Computed values

Formula	Space group	Theory	Result
NiAsSe	P213	r²SCAN	shortest Ni–As bond length 2.41 Å; shortest As–Se bond length 2.45 Å
Sr4Hf3SnO12 (strontium hafnium tin oxide)	P-1	r²SCAN	shortest Hf–O bond length 2.07 Å; shortest Sn–O bond length 2.07 Å; shortest Sr–O bond length 2.53 Å
CuMg3O4 (copper magnesium oxide)	Cmmm	r²SCAN	shortest Cu–O bond length 1.97 Å; shortest Mg–O bond length 2.04 Å
tricalcium diphosphide	C2/m	r2SCAN+rVV10	shortest Ca–P bond length 2.72 Å
zinc hexafluoroantimonate	P-1	r2SCAN+rVV10	shortest Sb–F bond length 1.85 Å; shortest Zn–F bond length 2.02 Å
Sc3P2	Pnma	r²SCAN	shortest Sc–P bond length 2.60 Å
Lu3NbO7 (lutetium niobium oxide)	P-1	r²SCAN	shortest Nb–O bond length 1.95 Å; shortest Lu–O bond length 2.14 Å
Sr3Zn2P4	C2/m	r²SCAN	shortest P–P distance 2.25 Å; shortest Zn–P bond length 2.48 Å; shortest Sr–P bond length 3.00 Å